Computed values

BaRhZn2(11-20) slab (R3m), 8.7 Å slab | r2SCAN | average DOS within approximately ±0.2 eV of the Fermi level 0.436 states/eV per atom
TaMoSi, (010)-oriented film, thickness ≈ 12 Å, indexed as {100} in the underlying tetragonal cell, V substituted for the outermost Ta | PBEsol | average DOS within approximately ±0.2 eV of the Fermi level 0.834 states/eV per atom | spin polarization ratio near the Fermi energy 1.18 % | maximum local spin moment 0.748 μ_B
Cr2Mn3Al(1 1 0) slab (P4/mmm), 5.9 Å slab | PBEsol (remark: doubtful) | average DOS within approximately ±0.2 eV of the Fermi level 0.881 states/eV per atom | spin polarization ratio near the Fermi energy -37.36 % | maximum local spin moment 2.636 μ_B
Mg3Ga2Al, (010)-oriented film, thickness ≈ 7 Å, indexed as {001} in the underlying tetragonal cell, In substituted for the outermost Mg | PBEsol+D3(BJ) (remark: doubtful) | average DOS within approximately ±0.2 eV of the Fermi level 0.419 states/eV per atom